rock-salt TiC (space group Fm-3m) / PBEsol+DMFT / largest persistent d-electron local moment in the paramagnet 0.028 Bohr magnetons / maximum short-time (τ = 0) d-shell moment 1.484 Bohr magnetons / mass enhancement m*/m 1.038
TaRu2In (space group P4/mmm) / PBEsol+DMFT / largest persistent d-electron local moment in the paramagnet 0.075 Bohr magnetons / maximum short-time (τ = 0) d-shell moment 1.470 Bohr magnetons / mass enhancement m*/m 1.169
CuAl2-type FeGe2, -2.4% [001] uniaxial strain, lateral dimensions fixed / PBEsol+DMFT / largest persistent d-electron local moment in the paramagnet 0.923 Bohr magnetons / maximum short-time (τ = 0) d-shell moment 1.882 Bohr magnetons / mass enhancement m*/m 2.667
Zr2FeZn (space group P4/mmm) / PBEsol+DMFT / largest persistent d-electron local moment in the paramagnet 0.570 Bohr magnetons / maximum short-time (τ = 0) d-shell moment 1.775 Bohr magnetons / mass enhancement m*/m 1.619
TiMn2Ga (space group Fm-3m), under biaxial strain of -1.2% in the (001) plane / PBEsol+DMFT / largest persistent d-electron local moment in the paramagnet 1.956 Bohr magnetons / maximum short-time (τ = 0) d-shell moment 2.690 Bohr magnetons / mass enhancement m*/m 3.862
Cd2Mn2SeTe3 (space group P3m1), using the Cd2Zn2SeTe3 cell parameters / PBEsol+DMFT / largest persistent d-electron local moment in the paramagnet 4.828 Bohr magnetons / maximum short-time (τ = 0) d-shell moment 4.846 Bohr magnetons
NiAuIn4 (space group P4/mmm) / PBEsol+DMFT / largest persistent d-electron local moment in the paramagnet 0.034 Bohr magnetons / maximum short-time (τ = 0) d-shell moment 0.949 Bohr magnetons / mass enhancement m*/m 1.077
Mn2CoAl (space group F-43m), shear strain of +1.5% between the [110] and [001] directions / PBEsol+DMFT / largest persistent d-electron local moment in the paramagnet 3.157 Bohr magnetons / maximum short-time (τ = 0) d-shell moment 3.414 Bohr magnetons
TiPtAl5 (space group P4/mmm) / PBEsol+DMFT / largest persistent d-electron local moment in the paramagnet 0.227 Bohr magnetons / maximum short-time (τ = 0) d-shell moment 1.670 Bohr magnetons / mass enhancement m*/m 1.128
ZrTiTe4 (space group P2/m) / PBEsol+DMFT / largest persistent d-electron local moment in the paramagnet 0.117 Bohr magnetons / maximum short-time (τ = 0) d-shell moment 1.535 Bohr magnetons / mass enhancement m*/m 1.097
Hf2TiN2 (space group R-3m), +1.12% shear strain between [0001] and [1-100] / PBEsol+DMFT / largest persistent d-electron local moment in the paramagnet 0.036 Bohr magnetons / maximum short-time (τ = 0) d-shell moment 1.406 Bohr magnetons / mass enhancement m*/m 1.053
PbTiS2Se2 (space group P3m1) / PBEsol+DMFT / largest persistent d-electron local moment in the paramagnet 0.000 Bohr magnetons / maximum short-time (τ = 0) d-shell moment 1.430 Bohr magnetons / mass enhancement m*/m 1.005
NiSnF6 (space group R-3), -3% uniaxial strain along [0001] / PBEsol+DMFT / largest persistent d-electron local moment in the paramagnet 1.930 Bohr magnetons / maximum short-time (τ = 0) d-shell moment 1.948 Bohr magnetons
NiSi (space group Pmmn) / PBEsol+DMFT / largest persistent d-electron local moment in the paramagnet 0.028 Bohr magnetons / maximum short-time (τ = 0) d-shell moment 0.967 Bohr magnetons / mass enhancement m*/m 1.111
MnIrCoGe (space group F-43m), at 9 GPa / PBEsol+DMFT / largest persistent d-electron local moment in the paramagnet 3.513 Bohr magnetons / maximum short-time (τ = 0) d-shell moment 3.676 Bohr magnetons
Nb3WO8 (space group R3m) / PBEsol+DMFT / largest persistent d-electron local moment in the paramagnet 0.225 Bohr magnetons / maximum short-time (τ = 0) d-shell moment 1.492 Bohr magnetons / mass enhancement m*/m 1.147
Ta2Pd (space group I4/mmm) / PBEsol+DMFT / largest persistent d-electron local moment in the paramagnet 0.015 Bohr magnetons / maximum short-time (τ = 0) d-shell moment 0.798 Bohr magnetons / mass enhancement m*/m 1.003
ScZrRh2 (space group P4/mmm) / PBEsol+DMFT / largest persistent d-electron local moment in the paramagnet 0.066 Bohr magnetons / maximum short-time (τ = 0) d-shell moment 1.211 Bohr magnetons / mass enhancement m*/m 1.066
LiMnBr4 (space group I-4) / PBEsol+DMFT / largest persistent d-electron local moment in the paramagnet 4.111 Bohr magnetons / maximum short-time (τ = 0) d-shell moment 4.204 Bohr magnetons
VNi2Pd (space group P4/mmm) / PBEsol+DMFT / largest persistent d-electron local moment in the paramagnet 1.258 Bohr magnetons / maximum short-time (τ = 0) d-shell moment 2.222 Bohr magnetons / mass enhancement m*/m 2.014
CrRh2Sn (space group I4/mmm) / PBEsol+DMFT / largest persistent d-electron local moment in the paramagnet 3.512 Bohr magnetons / maximum short-time (τ = 0) d-shell moment 3.747 Bohr magnetons
Y3Ru2Ni (space group P4/mmm), under biaxial strain of +1% in the (110) plane / PBEsol+DMFT / largest persistent d-electron local moment in the paramagnet 0.080 Bohr magnetons / maximum short-time (τ = 0) d-shell moment 1.441 Bohr magnetons / mass enhancement m*/m 1.131
Pt3Rh (space group Cmmm) / PBEsol+DMFT / largest persistent d-electron local moment in the paramagnet 0.256 Bohr magnetons / maximum short-time (τ = 0) d-shell moment 1.301 Bohr magnetons / mass enhancement m*/m 1.104
MnCrAl (space group P4/nmm) / PBEsol+DMFT / largest persistent d-electron local moment in the paramagnet 0.459 Bohr magnetons / maximum short-time (τ = 0) d-shell moment 2.061 Bohr magnetons / mass enhancement m*/m 1.447
CrB4 (space group Immm), under biaxial strain of +1.6% in the (001) plane / PBEsol+DMFT / largest persistent d-electron local moment in the paramagnet 0.044 Bohr magnetons / maximum short-time (τ = 0) d-shell moment 1.792 Bohr magnetons / mass enhancement m*/m 1.113
ZrCo2P2 (space group P-3m1) / PBEsol+DMFT / largest persistent d-electron local moment in the paramagnet 0.141 Bohr magnetons / maximum short-time (τ = 0) d-shell moment 1.384 Bohr magnetons / mass enhancement m*/m 1.232
Hf2NbRh6Zn3 (space group Immm), -1.5% [010] uniaxial strain / PBEsol+DMFT / largest persistent d-electron local moment in the paramagnet 0.104 Bohr magnetons / maximum short-time (τ = 0) d-shell moment 1.680 Bohr magnetons / mass enhancement m*/m 1.091
CrCu5 (space group P4/mmm), on the lattice of CrNi5 / PBEsol+DMFT / largest persistent d-electron local moment in the paramagnet 0.738 Bohr magnetons / maximum short-time (τ = 0) d-shell moment 2.211 Bohr magnetons / mass enhancement m*/m 1.425
WMo3N4 (space group Pmm2) / PBEsol+DMFT / largest persistent d-electron local moment in the paramagnet 0.102 Bohr magnetons / maximum short-time (τ = 0) d-shell moment 1.708 Bohr magnetons / mass enhancement m*/m 1.095
Co2SnSi2 (space group P-3m1) / PBEsol+DMFT / largest persistent d-electron local moment in the paramagnet 0.077 Bohr magnetons / maximum short-time (τ = 0) d-shell moment 1.306 Bohr magnetons / mass enhancement m*/m 1.230
Sc2FePd (space group P4/mmm) / PBEsol+DMFT / largest persistent d-electron local moment in the paramagnet 0.195 Bohr magnetons / maximum short-time (τ = 0) d-shell moment 1.661 Bohr magnetons / mass enhancement m*/m 1.178
LaMnSbO6 (space group P312), under biaxial strain of -1% in the (10-10) plane / PBEsol+DMFT / largest persistent d-electron local moment in the paramagnet 2.969 Bohr magnetons / maximum short-time (τ = 0) d-shell moment 3.165 Bohr magnetons